PET-OMat-S (machine-learned potential) gives orthorhombic TaVO4 (space group Cmmm) (+2.4% strain applied along the [001] axis) a strain-induced change in total energy of 6.514 meV/atom and a uniaxial stress (+ tensile, − compressive) of 7.476 GPa.
HSE06 predicts that trigonal ordered In0.25Sc0.25Al0.5N (space group P3m1) ((10-10) plane strained biaxially by +2%) (remark: doubtful: it includes the strain energy of another functional's geometry) has a strain-induced change in total energy of 18.63 meV/atom.
PBE predicts that InGaTe2 (space group I222) (+2.25% uniaxial strain along [100]) has a strain-induced change in total energy of 2.199 meV/atom and a uniaxial stress (+ tensile, − compressive) of 1.081 GPa.
CHGNet 0.3.0 (machine-learned potential) gives 4H-strontium manganite (space group P6_3/mmc) (-4.5% biaxial (0001) strain at constant perpendicular cell length) (remark: not the ground state) a strain-induced change in total energy of 41.31 meV/atom and an average in-plane stress (tensile positive) of -14.11 GPa.
PBE gives monoclinic silica (space group C2/c) ((010) plane strained biaxially by -1.6%) a strain-induced change in total energy of 2.525 meV/atom and an average in-plane stress (tensile positive) of -1.392 GPa.
r2SCAN+rVV10 gives tetragonal Pt3FeCo4 (space group I4/mmm) ((001) plane strained biaxially by +1%) (remark: doubtful: it includes the strain energy of another functional's geometry) a strain-induced change in total energy of 0.283 meV/atom.
CHGNet 0.3.0 (machine-learned potential) predicts that trigonal ordered Cd0.5Zn0.5Te (space group P3m1) (+1.5% biaxial (0001) strain at constant perpendicular cell length) has a strain-induced change in total energy of 2.674 meV/atom and an average in-plane stress (tensile positive) of 0.886 GPa.
PBE gives tetragonal ordered Zr0.75Ti0.25O2 (space group I-42m) ((001) plane strained biaxially by +1%) a strain-induced change in total energy of 3.264 meV/atom and an average in-plane stress (tensile positive) of 4.581 GPa.
MACE-MPA-0+D3(BJ) (machine-learned potential) predicts that cubic iridium triantimonide (space group Im-3) (-0.8% strain applied along the [111] axis) has a strain-induced change in total energy of 0.752 meV/atom and a uniaxial stress (+ tensile, − compressive) of -1.200 GPa.
MACE-MPA-0 (machine-learned potential) predicts that Ni2GeSi (space group Pmc21) (-1.5% uniaxial strain along [100]) has a strain-induced change in total energy of 0.514 meV/atom and a uniaxial stress (+ tensile, − compressive) of -0.845 GPa.
r²SCAN predicts that monoclinic In3NP2 (space group Pm) ((001) plane strained biaxially by -1.6%) has a strain-induced change in total energy of 6.120 meV/atom and an average in-plane stress (tensile positive) of -2.771 GPa.
Buckingham (force field) gives orthorhombic titanium dioxide (space group Pnma) (applied [100]–[010] shear of +2.25%) (remark: doubtful: it relaxed to a cell whose proportions differ from the given one's by over 8%) a strain-induced change in total energy of 0.541 meV/atom and a shearing stress (τ) of 0.436 GPa.